Calculated properties

reduced-density amorphous InGaZnO<sub>4</sub> (ρ = 5.53 g cm⁻³), 96 O atoms, non-defective cell, melt-quench realization 7
functional: r²SCAN
remark: such values missed their lab check; a learned potential made the glass
mean absolute ¹⁷O quadrupolar coupling constant C_Q over all sites: 3.81 MHz
average magnitude of C_Q(¹⁷O) for the 53 O atoms bonded to 3 metals: 4.81 MHz
average magnitude of C_Q(¹⁷O) for the 42 O atoms bonded to 4 metals: 2.53 MHz